Within HSE06 hybrid DFT, indium-site bismuth in In3Te4 (space group P-43m, cubic) (substitution level 1/12) is found to have a substitution energy of 0.84 eV. Calcium-site sodium (9-fold site) in CdCu2Ca5 (space group Fmmm, orthorhombic) (substitution level 1/20) was studied in r2SCAN meta-GGA, where its density of states within about 0.4 eV of the Fermi level equals 0.636 states/eV per atom. Tellurium-site antimony in Zn4Se3Te (space group Pmm2, orthorhombic) (substitution level 1/4) was studied in r2SCAN+D4, where its substitution energy equals 1.64 eV. Within HSE06 hybrid DFT, a 2D form of MnPSe4 (space group C2/m, monoclinic) (layer count 2) is found to have a work function of 5.35 eV. Al4NiCo2 (11-20) (space group R3m, rhombohedral) (slab thickness = 6.8 Å) was studied in HSE06 hybrid DFT (remark: doubtful: it includes the strain energy of another functional's geometry), where its surface energy equals 1.55 J/m². Within AM05, neutral tellurium on the sulfur site (site 2 of 4) in GaIn3S4Te2 (space group Cm, monoclinic) (30-atom simulation cell) is found to have a density of states within about 0.4 eV of the Fermi level of 0.096 states/eV per atom. Al substituting for Te in TeSe2 (space group C2) (1 in 8) was studied in rVV10, where its substitution energy equals -1.09 eV. AuPdZr4 (110) (space group P4/mmm, tetragonal) (slab thickness = 7.0 Å) was studied in vdW-DF3-opt2, where its work function equals 4.01 eV. Within SOGGA, a neutral gallium interstitial in Ga2Au3Y (space group P-1, triclinic) (24-atom simulation cell) is found to have a density of states within about 0.4 eV of the Fermi level of 0.343 states/eV per atom. Zn3Cd2Mg3O8 (space group Pm, monoclinic) was studied in r2SCAN meta-GGA, where its lattice constant a equals 5.719 Å, its lattice constant b equals 3.321 Å and its lattice constant c equals 10.82 Å. Within DFT (PBEsol), GaAlYLa (space group I-4m2, tetragonal) is found to have a volume of 24.2 Å³ per atom. Nb2LiNaSe4 (10-10) (space group P-3m1, trigonal) (slab thickness = 15.1 Å) was studied in DFT (PBEsol), where its work function equals 4.33 eV. Within HSE06+D3, a 2D form of Hf3S2Se3Te (space group Cm, monoclinic) (1L) is found to have a calculated band gap of 0.80 eV. Within DFT (PBEsol), titanium-site strontium in Heusler AlCo2Ti (substitution level 1/8) is found to have a substitution energy of 4.64 eV. Within HSE06 hybrid DFT, K3NaAg2SbBi (space group Pm, monoclinic) is found to have a volume of 33.8 Å³ per atom. Pb5S4Te (100) (space group Immm, orthorhombic) (slab thickness = 8.5 Å) was studied in r2SCAN+rVV10+SOC (remark: doubtful: it includes the strain energy of another functional's geometry), where its surface energy equals 0.38 J/m².